Task: estimate the r²SCAN result for La2HfO4 [P3m1] (remark: the magnetic order is undecided).
Answer: maximum on-site magnetic moment 0.22 Bohr magnetons, saturation magnetization 0.05 T and abs((N_↑ − N_↓)/(N_↑ + N_↓)) at E_F 98 %

Q: What does r²SCAN give for CrRuP [P-62m] (remark: the magnetic order is undecided)?
A: The maximum on-site magnetic moment is 2.93 Bohr magnetons, the saturation magnetization is 0.31 T, the abs((N_↑ − N_↓)/(N_↑ + N_↓)) at E_F is 14 % and the energy of the lowest non-ferromagnetic order relative to the ferromagnetic state is -107.5 meV per magnetic atom.

Task: estimate the r²SCAN result for Cu2O6RuW [#12].
Answer: maximum on-site magnetic moment 0.95 Bohr magnetons, saturation magnetization 0.00 T and energy of the lowest non-ferromagnetic order relative to the ferromagnetic state -9 meV per magnetic atom

Q: What does r²SCAN give for Ge2PdV [#11]?
A: The maximum on-site magnetic moment is 1.60 Bohr magnetons, the saturation magnetization is 0.00 T, the abs((N_↑ − N_↓)/(N_↑ + N_↓)) at E_F is 0.00 % and the energy of the lowest non-ferromagnetic order relative to the ferromagnetic state is -116 meV per magnetic atom.